DFT results

Crystal & Symmetry & Case & Functional & Remark & E_surf [J/m^2] \\
\hline
trigonal yttrium silver selenide (YAgSe2) & P-3m1, no. 164 & (11-20)-oriented surface, film thickness 8.0 Å & r2SCAN & - & 0.62 \\
tetragonal Ba-Mg-Ag compound Ba4Mg3Ag & P4/mmm, no. 123 & (110)-oriented surface, film thickness 5.9 Å & MACE-MPA-0 (machine-learned potential) & - & 0.31 \\
monoclinic scandium hafnium carbide (ScHf5C6) & C2/m, no. 12 & (010)-oriented surface, film thickness 9.8 Å & r²SCAN+SOC & doubtful: it includes the strain energy of another functional's geometry & 3.73 \\
hexagonal FeGe & P6/mmm & (10-11) surface, 4.8 Å film & HSE06 & doubtful: it includes the strain energy of another functional's geometry & 1.33 \\
tetragonal LaZnPO & P4/nmm, no. 129 & (100)-oriented surface, film thickness 10.0 Å & r2SCAN & - & 1.00 \\
hexagonal Ta-Fe-Ga compound Ta2Fe3Ga & P63/mmc, no. 194 & (10-10)-oriented surface, film thickness 8.3 Å & HSE06 & doubtful: it includes the strain energy of another functional's geometry & 2.43 \\
hexagonal hafnium sulfide (Hf2S) & P63/mmc, no. 194 & (11-20)-oriented surface, film thickness 5.0 Å & PET-OMat-S (machine-learned potential) & - & 1.68 \\
monoclinic Y6As5Bi & C2/m, no. 12 & (010)-oriented surface, film thickness 18.6 Å & optB88-vdW & doubtful: it includes the strain energy of another functional's geometry & 1.58 \\
Pd7Cu4Ga & P-3m1 & (10-10) surface, 3.7 Å film & rev-vdW-DF2 & doubtful: it includes the strain energy of another functional's geometry & 1.78 \\
monoclinic CsAsH2 & Cm, no. 8 & (010)-oriented surface, film thickness 11.9 Å & WC & doubtful: it includes the strain energy of another functional's geometry & 0.14 \\
CmPd3 & Pm-3m & (111) surface, 7.1 Å film & r2SCAN & not the ground state; doubtful: it includes the strain energy of another functional's geometry & 1.38 \\
tetragonal silver germanide (Ag8Ge) & I4/mmm, no. 139 & (100)-oriented surface, film thickness 8.6 Å & HSE06 & doubtful: it includes the strain energy of another functional's geometry & 0.88 \\
trigonal Ba-Sr-Ca compound BaSr2Ca4 & P3m1, no. 156 & (11-20)-oriented surface, film thickness 10.0 Å & HSE06 & doubtful: it includes the strain energy of another functional's geometry & 0.40 \\
Al2GeS & I-42d & (110) surface, 3.9 Å film & PET-OMat-S (machine-learned potential) & - & 0.48 \\
trigonal ordered Ba0.5Sr0.5 & P-3m1, no. 164 & (10-10)-oriented surface, film thickness 14.7 Å & r²SCAN+SOC & - & 0.35 \\
PtCu2 & P-3m1 & (10-10) surface, 6.9 Å film & r2SCAN & - & 1.89 \\
tetragonal Ca-Au-In compound CaAu2In2 & I4/mmm, no. 139 & (100)-oriented surface, film thickness 8.6 Å & rMS-RPBEl & doubtful: it includes the strain energy of another functional's geometry & 0.67 \\
tetragonal Pt-Cu compound PtCu4 & I4/m, no. 87 & (001)-oriented surface, film thickness 3.7 Å & MEAM (force field) & - & 1.55 \\
monoclinic Au-Ga-Sn compound Au8Ga3Sn2 & C2/m, no. 12 & (100)-oriented surface, film thickness 6.7 Å & PBEsol & - & 0.73 \\
CuAl4 & R-3m & (11-20) surface, 11.2 Å film & HISS & doubtful: it includes the strain energy of another functional's geometry & 1.09 \\
Sc4RhPt2Zn & R-3m & (10-10) surface, 5.3 Å film & PBEsol & - & 1.60 \\
rhombohedral Sc-Pt-Ni-Au compound Sc4PtNi2Au & R-3m, no. 166 & (11-20)-oriented surface, film thickness 4.6 Å & r²SCAN+rVV10 & doubtful: it includes the strain energy of another functional's geometry & 1.47 \\
tetragonal La-Ti-Rh compound LaTi2Rh2 & I4/mmm, no. 139 & (100)-oriented surface, film thickness 6.4 Å & HSE06 & doubtful: it includes the strain energy of another functional's geometry & 1.67 \\
CaPtSiGe2 & I4mm & (100) surface, 4.4 Å film & r2SCAN & - & 0.86 \\